Simulation summary

When RbTlIn2I2Cl2 (P2/m) is calculated with DFT (LDA) (remark: doubtful: it includes the strain energy of another functional's geometry), the RbTlIn2I4–RbTlIn2Cl4 mixing energy (P2/m endmembers as reference) is 68.73 meV per atom.